{"formula": "an O vacancy near the interface of amorphous Al2O3 on amorphous SiO2", "case": "1.2 Å into the amorphous Al2O3 from interface 1, at a site bonded to 3 Al", "xc": "HISS", "remark": "one site in one model; a metastable level in HSE06; a nearby site is lower; a lower state of another sort isn't counted; includes a wider rearrangement of the stack; a lower structure may be missing; the same calculation in HSE06 missed its lab check", "trap energy E_T − E_V for the +2/+1 transition, with respect to the a-Al2O3 valence band [eV]": 4.41}